Computed values

WC run on aluminum indium selenide Al3InSe4 [Pm-3m], ε = +1.6% along [110], all other strain components zero finished: average DOS within approximately ±0.2 eV of the Fermi level = 0.502 states/eV per atom
HSE06+BSE run on Li3ClI2 [Imm2], biaxially strained by -0.75% in the (001) plane finished: BSE refractive index at 589 nm = 1.986
HSE run on HfGeSe4 [I41/a], -1.2% [100] uniaxial strain finished: average volume per atom = 22.5 Å³ per atom
SG4 run on intermetallic V3Mo5 [P4/mmm], biaxially strained by -1.5% in the (001) plane finished: calculated electronic band gap = 0.00 eV
PET-OMat-S (machine-learned potential) run on intermetallic Rh2In3 [P-3m1], at p = 8 GPa (remark: without LO-TO splitting) finished: ω_max(Γ) = 216 cm⁻¹
r²SCAN run on MgWO4 [I41/a] finished: CBM effective mass = 1.40 mₑ
PET-MAD-S 1.6 (machine-learned potential) run on scandium indium aluminum nitride ScIn3AlN5 [R3m] finished: formation energy = -0.69 eV per atom
HSE06+BSE run on strontium zirconium oxide Sr6ZrO8 [Fm-3m], +1.5% [111] uniaxial strain finished: BSE refractive index at 589 nm = 1.973
GGA-PBEsol run on AuGeSb [P213] finished: formation energy = -0.05 eV per atom
GGA-PBEsol run on KCaClBr2 [Cmcm] finished: directionally averaged hole effective mass (harmonic mean) = 1.252 mₑ, Hill shear modulus = 11.00 GPa, Young's modulus E in the Hill approximation = 28.23 GPa, Poisson's ratio νH in the Hill approximation = 0.283, vL (polycrystal) = 3.444 km/s, isotropic aggregate VS = 1.895 km/s
BEEF-vdW run on lithium strontium silver arsenide LiSr2AgAs2 [P-6m2] finished: average volume per atom = 25.3 Å³ per atom
mTASK run on Gd2Si2O7 (gadolinium pyrosilicate) [C2/m], (100) plane strained biaxially by +1.5%, remaining dimensions unchanged finished: magnetic moment per atom = 1.27 μB per atom
r²SCAN run on intermetallic MgLaAlPb2 [P3m1] finished: average volume per atom = 29.2 Å³ per atom
HISS run on intermetallic AuCu5 [P-62m] finished: calculated electronic band gap = 0.00 eV
PET-OMAD-S (machine-learned potential) run on Zr4AlC2As [P-6m2] finished: formation energy = -0.90 eV per atom
r²SCAN run on LaBrClI [Pm], +3.38% shear strain between [100] and [010] finished: lowest zone-centre optic mode frequency (negative when imaginary) = 60.05 cm⁻¹
GGA-PBEsol run on Ga2BAs3 [Imm2] (remark: without LO-TO splitting) finished: ω_max(Γ) = 606 cm⁻¹
HSE run on Zr6Zn4InSn [I4/mmm] finished: calculated electronic band gap = 0.00 eV
r²SCAN run on NiCu2Si [I-4m2] (remark: without LO-TO splitting) finished: ω_max(Γ) = 294 cm⁻¹
GGA-PBEsol run on ScGaSb2S6 [Pm] (remark: doubtful) finished: CBM effective mass = 0.48 mₑ
PET-MAD-S 1.6 (machine-learned potential) run on KBrI2 [P63/mmc] finished: average volume per atom = 57.2 Å³ per atom
SevenNet-0 (machine-learned potential) run on intermetallic NiCu2In4 [R-3m] finished: bulk modulus B = 73 GPa
r²SCAN run on mercury zinc cadmium selenide HgZnCdSe3 [Cc], ε = +2% along [010], all other strain components zero finished: lowest zone-centre optic mode frequency (negative when imaginary) = 27.59 cm⁻¹
HSE run on Cs2MoOI5 [I4mm] (remark: not the ground state) finished: formation energy = -1.25 eV per atom
PET-OMat-S (machine-learned potential) run on intermetallic MnCoGa [I4mm] finished: bulk modulus B = 132 GPa
r2SCAN+rVV10 run on ZrSnSe2Te2 [P2/m] finished: average DOS within approximately ±0.2 eV of the Fermi level = 0.300 states/eV per atom
GGA-PBEsol run on intermetallic Rh4NiAu [P4/mmm] finished: calculated electronic band gap = 0.00 eV
LDA run on InAlBP3 [Cm] finished: CBM effective mass = 0.34 mₑ
r²SCAN run on Mo3WO12 [P1] finished: average volume per atom = 13.2 Å³ per atom
SevenNet-0 (machine-learned potential) run on Bi2AlGaO6 [Cm] finished: average volume per atom = 13.1 Å³ per atom
MS-B86bl run on intermetallic HfPt2 [I4/mmm] finished: average volume per atom = 16.9 Å³ per atom
HSE run on Mg3Pb2HgS6 [P3m1], on the lattice of Mg3Cd2HgS6 finished: lowest zone-centre optic mode frequency (negative when imaginary) = -38.69 cm⁻¹